Computed values

Nb2AlC MAX phase, (10-10) face, d_slab = 5.4 Å by DFT-PBE → surface energy 2.58 J/m²
ordered Sb2Se0.5Te2.5 (space group No. 2), neutral vacancy on the Te sublattice (site 1 of 3), 30-atom supercell by PBE0 → calculated widest gap near the Fermi level 1.139 eV, calculated gap between filled and empty levels 1.139 eV